DFT results

## K₂GeAs₂ [Ibam]
G0W0@r2SCAN (with r2SCAN's spin-orbit coupling added) results
computed direct QP gap (G₀W₀+SOC): 2.09 eV
computed offset of the smallest direct gap above the band gap in G0W0 with SOC: 0.12 eV

## BaGa(BO3)F2 [P63/m], K on Ba's site
r2SCAN, against HSE06's band edges results
acceptor ionization energy: 1.52 eV
trap depth of the deepest defect level, relative to the nearest band edge: 1.52 eV
peak emission energy E_em of the defect: 4.18 eV
classical capture barrier: 2.89 eV